Simulation summary

r²SCAN+rVV10//rev-vdW-DF2 predicts that oxygen loss from adsorbed MoOCl (MoOCl* → MoCl* + O*) on the Mo/Si-terminated (110) slab of tetragonal MoSi2 (remark: the same calculation in rev-vdW-DF2 missed its lab check; the saddle has no imaginary mode on a rigid slab) has an energy barrier for the surface reaction from the adsorbed initial state of 1.46 eV.
r²SCAN+rVV10//rev-vdW-DF2 predicts that the elementary step HCHO* → HCO* + H* on Br-covered Mo(110) with 6.2 preadsorbed Br atoms per nm² (1.12 nm² cell) (remark: the same calculation in rev-vdW-DF2 missed its lab check on clean surfaces' barriers) has an energy barrier for the surface reaction from the adsorbed initial state of 0.31 eV, a transition-state energy relative to the separately adsorbed products of 1.14 eV and a change in transition-state energy from the clean surface, with both energies relative to the gas of 0.58 eV.
optB88-vdW//rev-vdW-DF2 predicts that the Al(CH3)Cl* → AlCl* + CH3* step on a mixed Al/Rh-terminated RhAl(110) slab carrying 5.9 co-adsorbed Al(CH3) per nm² (1.01 nm² cell) (remark: the same calculation in rev-vdW-DF2 missed its lab check on clean surfaces' barriers; the layer rearranges into a higher form than its reference, and a lower one may exist; a lower path, on which other bonds change too, may exist; only an estimate, as no saddle converged) has an energy barrier for the surface reaction from the adsorbed initial state of 3.58 eV, a transition-state energy relative to the separately adsorbed products of 2.25 eV and a change in transition-state energy from the clean surface, with both energies relative to the gas of 3.38 eV.
RPBE//rev-vdW-DF2 predicts that the bond-breaking step that turns adsorbed SiClN(CH3)2 into adsorbed SiN(CH3)2 plus chlorine adatom on Co/Si-terminated CoSi2(110) has an energy barrier for the surface reaction from the adsorbed initial state of 0.12 eV.
RPBE//rev-vdW-DF2 predicts that the reaction AlHI2* → AlI2* + H* on Al/Cu-terminated θ-CuAl2(101) has an energy barrier for the surface reaction from the adsorbed initial state of 0.17 eV and a transition-state energy relative to the gas-phase reactant of -0.70 eV.
optB88-vdW//rev-vdW-DF2 gives the reaction CCHCHCC* → CHCC* + CHC* on Si-terminated Mo5Si3(110) (remark: the same calculation in rev-vdW-DF2 missed its lab check) an energy barrier for the surface reaction from the adsorbed initial state of 1.91 eV.
rev-vdW-DF2 gives the reaction Ru(cyclo[CH2CHCHCHCHCH])(PhEt)* → Ru(PhEt)* + cyclo[CH2CHCHCHCHCH]* on Ru(10-11) (PhEt: ethylbenzene) (remark: this method missed its lab check; an adsorbate's ring lies on the surface, and has nearly left its metal; the saddle is mainly another motion than the bond's breaking) an energy barrier for the surface reaction from the adsorbed initial state of 0.26 eV.
r²SCAN+rVV10//rev-vdW-DF2 predicts that the reaction Nb(CH3)3Cl2* → Nb(CH2)(CH3)2Cl2* + H* on Si-terminated NbSi2(10-12) precovered with 6.5 CH3 per nm² (1.53 nm² cell) (remark: the same calculation in rev-vdW-DF2 missed its lab check on clean surfaces' barriers; the surface itself rearranges; the barrier may be far too high, as the path may not begin at the reactant's lowest pose; the saddle has no imaginary mode on a rigid slab; the layer rearranges into a higher form than its reference, and a lower one may exist; may include a further rebuilding of the surface) has an energy barrier for the surface reaction from the adsorbed initial state of 1.20 eV.
optB88-vdW//rev-vdW-DF2 gives the reaction Zr(CH3O)(MeCp)2(CH3)* → Zr(CH3O)(MeCp)(CH3)* + (MeCp)* on Al-terminated D023-ZrAl3(110) (remark: the same calculation in rev-vdW-DF2 missed its lab check; the saddle is mainly another motion than the bond's breaking) an energy barrier for the surface reaction from the adsorbed initial state of 0.88 eV and a transition-state energy relative to the gas-phase reactant of -0.59 eV.
RPBE//rev-vdW-DF2 predicts that the bond-breaking step that turns adsorbed AlF2 into adsorbed AlF plus fluorine adatom on Al/Ru-terminated RuAl(110) (remark: the top lies below the separated reactants or products) has an energy barrier for the surface reaction from the adsorbed initial state of 0.47 eV.
optB88-vdW//rev-vdW-DF2 predicts that the elementary step cyclo[CH2CH2CH2CH2CH]* → cyclo[CH2CH2CH2CHCH]* + H* on C54-type TiSi2(131) with mixed Si/Ti termination (lattice setting a < b < c) (remark: the same calculation in rev-vdW-DF2 missed its lab check) has an energy barrier for the surface reaction from the adsorbed initial state of 0.67 eV.
RPBE//rev-vdW-DF2 predicts that the reaction RuCl2(CO)3* → RuCl2(CO)2* + CO* on Ru/Si-terminated CsCl-type RuSi(110) precovered with 14.4 Si per nm² (0.97 nm² cell) (remark: the surface itself rearranges; the barrier may be too high, as the path starts above the reactants' lowest state; only an estimate, as no saddle converged) has an energy barrier for the surface reaction from the adsorbed initial state of 1.24 eV.